Calculated properties

1. monoclinic C2N4O4S3 (C2/c, monoclinic), under 4.5 GPa: rVV10 hole conductivity effective mass (directional harmonic mean) 2.081 m₀